First-principles data

gas-phase reaction MoBr4 + H2 → MoHBr3 + HBr / transition-state theory on ωB97M(2)//ωB97M-V (remark: not checked against measurements; oxidative addition wasn't searched) / log10(k′/s⁻¹), with k′ the pseudo-first-order rate constant at 100 Pa co-reactant and 200 °C -9.1 / log10(k′/s⁻¹), with k′ the pseudo-first-order rate constant at 100 Pa co-reactant and 300 °C -6.6 / log10(k′/s⁻¹), with k′ the pseudo-first-order rate constant at 100 Pa co-reactant and 400 °C -4.9
the gas-phase reaction Se(NEt2)2 + H2O → Se(NEt2)(OH) + HNEt2 / transition-state theory on r²SCAN-D4//PBE0-D3(BJ) (remark: not checked against measurements; the barrier from the reactants' complex may be much higher) / log10(k′/s⁻¹), with k′ the pseudo-first-order rate constant at 100 Pa co-reactant and 200 °C -8.1 / log10(k′/s⁻¹), with k′ the pseudo-first-order rate constant at 100 Pa co-reactant and 300 °C -6.3 / log10(k′/s⁻¹), with k′ the pseudo-first-order rate constant at 100 Pa co-reactant and 400 °C -5.0
gas-phase reaction Zr(MeCp)2Me(OMe) + H2O → Zr(MeCp)2(OH)(OMe) + CH4 / transition-state theory on PBE0-D3(BJ) (remark: not checked against measurements; the barrier from the reactants' complex may be much higher) / log10(k′/s⁻¹), with k′ the pseudo-first-order rate constant at 100 Pa co-reactant and 200 °C -3.1 / log10(k′/s⁻¹), with k′ the pseudo-first-order rate constant at 100 Pa co-reactant and 300 °C -2.3 / log10(k′/s⁻¹), with k′ the pseudo-first-order rate constant at 100 Pa co-reactant and 400 °C -1.6
the gas-phase reaction SnI4 + HF → SnFI3 + HI / transition-state theory on ωB97M-V//PBE0-D3(BJ) (remark: not checked against measurements; the barrier from the reactants' complex may be much higher) / log10(k′/s⁻¹), with k′ the pseudo-first-order rate constant at 100 Pa co-reactant and 200 °C -6.3 / log10(k′/s⁻¹), with k′ the pseudo-first-order rate constant at 100 Pa co-reactant and 300 °C -4.6 / log10(k′/s⁻¹), with k′ the pseudo-first-order rate constant at 100 Pa co-reactant and 400 °C -3.4